LAK gives B substituting for C in Ta3Al2C (space group P4132) (1 in 4) a ΔE_sub of 0.39 eV.

DFT-r2SCAN gives the (110) face of RuPt (space group P4/nmm) (3.8 Å thick film) a surface energy γ of 2.59 J/m2.

DFT-r2SCAN predicts that the (100) face of PbBiO₂F (space group P2₁/m) (12.3 Å thick film) has a VBM depth below vacuum of 5.53 eV.

LDA+U gives Ta substituting for Lu in scheelite LuVO₄ (1 out of 4) a net spin magnetisation per cell of 2 μB and a highest spin moment of any atom of 0.964 μB.

DFT-HSE06 predicts that Cs₂Ba₃Cu₂Sb₂S₁₀ (space group P1̄) has a cell parameter a of 7.483 Å, a b of 8.979 Å and a unit-cell parameter c of 9.432 Å.

DFT-HSE06 gives Hf substituting for Cu in Au₃Cu (space group Pm3̄m) (1 out of 8) (remark: doubtful: it includes the strain energy of another functional's geometry) a ΔE_sub of -1.05 eV.

DFT-PBEsol predicts that a (11-20) film of PbTe (about 11 Å thick) has a work function φ of 4.33 eV.

DFT-PBEsol predicts that the (101̄1) face of VW₈Mo₄ (space group R3̄m) (11.4 Å thick film) has a calculated band gap of 0.00 eV.

SevenNet-0 (machine-learned potential) predicts that the (110) surface of MgScNi (space group P4/mmm) (6.7 Å film) has a surface energy γ of 1.03 J/m2.

TM gives the (110) face of ordered Ta₀.₅Nb₀.₅W₀.₅Mo₀.₅ (space group P4mm) (6.8 Å thick film) (remark: doubtful: it includes the strain energy of another functional's geometry) a surface energy γ of 3.32 J/m2.

DFT-r2SCAN gives Sc₆ZnAl₅ (space group Cmmm) an average volume per atom of 19.1 Å³ per atom.

HISS gives the (112̄0) face of Ta₂RuNiSi₂ (space group R3m) (4.1 Å thick film) a calculated lowest direct bandgap of 0.356 eV.

DFT-HSE06 gives the (11-20) surface of KZnP (space group P-6m2) (6.0 Å film) an average nearest-neighbour interatomic distance of 2.555 Å, a distance between the top and bottom atomic planes of the slab of 4.883 Å and a minimum nearest-neighbour distance of 2.204 Å.

HSEsol predicts that Ag3VS3Se (space group R3m) has an absorption edge at α = 10 μm⁻¹ of 2.318 eV, a R at 589 nm of 24.88 %, a real refractive index (589 nm) of 2.985, an optical extinction coefficient at a wavelength of 589 nm of 0.118, a real refractive index (193 nm) of 1.800 and an optical extinction coefficient at a wavelength of 193 nm of 0.811.

DFT-r2SCAN predicts that the (112̄0) face of NaRhSe₂ (space group R3̄m) (7.6 Å thick film) has a VBM depth below vacuum of 4.48 eV.

DFT-PBEsol gives Au₃Cu₂Zn₃ (space group P6̄2m) a bulk modulus B of 132 GPa.

optB88-vdW predicts that VO2 (space group Cmcm) has an electronic density of states near the Fermi level (within about 0.4 eV) of 0.459 states/eV per atom, a spin polarization near the Fermi level of 94.85 % and a highest spin moment of any atom of 1.649 μB.

TM gives the (101) face of PdAuAl₄ (space group P4/mmm) (10.3 Å thick film) (remark: doubtful: it includes the strain energy of another functional's geometry) a surface energy γ of 1.36 J/m2.

DFT-r2SCAN predicts that a neutral Mg vacancy in CaMgRh₂Ge₂ (space group C2/m) (pure-element reservoirs, 24-atom supercell) has an E_form of 1.52 eV.

PBEsol+DMFT predicts that Sb substituting for Ge in MnGeN2 (space group Pna21) (1 in 8) has a largest persistent d-electron local moment in the paramagnet of 4.745 μB and a largest instantaneous d-shell moment m_inst of 4.772 μB.

BEEF-vdW predicts that a neutral Cu-on-Pd antisite (site 3 of 3) in CaPd6Cu6 (space group C2/m) (26-atom cell, from the pure elements) (remark: doubtful: it includes the strain energy of another functional's geometry) has an E_form of 0.30 eV.

DFT-PBEsol predicts that Sc substituting for Ti in MgLu₂TiO₆ (space group P2₁/c) (1 out of 4) has a ΔE_sub of 2.13 eV.

DFT-PBEsol gives ordered Pd₄Te₀.₅S₀.₅ (space group P4̄) an average volume per atom of 15.5 Å³ per atom.

DFT-HSE06 predicts that ZrSnO₄ (space group I4₁md) has a ΔEf of -2.64 eV/atom.

DFT-r2SCAN predicts that ordered Sr₀.₂₅Ca₀.₇₅HfSb₂ (space group R3̄m) has a ΔEf of -0.90 eV/atom.

HSEsol gives Fe substituting for Co in W₂IrCo (space group P4/mmm) (1 out of 8) an electronic density of states near the Fermi level (within about 0.4 eV) of 0.374 states/eV per atom.

HSE12s gives a sheet of SnPt3S8 (space group P2/m) (1 layer) a calculated lowest direct bandgap of 2.510 eV.

r²SCAN+rVV10 predicts that the (010) face of CrPdAs (space group Pnma) (3.8 Å thick film) has an electronic density of states near the Fermi level (within about 0.2 eV) of 0.540 states/eV per atom, a spin polarization near the Fermi level of 21.85 % and a highest spin moment of any atom of 3.666 μB.

OFR2 predicts that 1T-SiTe2 (space group P-3m1) has an electronic density of states near the Fermi level (within about 0.4 eV) of 0.442 states/eV per atom.

DFT-r2SCAN gives a neutral Ir-on-Ge antisite in CaIr₂SiGe (space group P4/nmm) (pure-element reservoirs, 30-atom supercell) an E_form of 0.96 eV.

CAM-B3LYP gives a neutral Al vacancy (site 1 of 2) in ScAl₅N₆ (space group P31m) (36-atom supercell) a calculated occupied-unoccupied gap of 4.398 eV, a net spin magnetisation per cell of 3 μB and a highest spin moment of any atom of 0.672 μB.

DFT-r2SCAN gives Pb substituting for Nb in Mg₃Nb₆O₁₁ (space group P3̄m1) (1 out of 12) a cell parameter a of 6.092 Å, a unit-cell parameter c of 7.526 Å, an average distance from the dopant site to its 5 nearest neighbors of 2.357 Å and a volume change per atom of 1.942 %.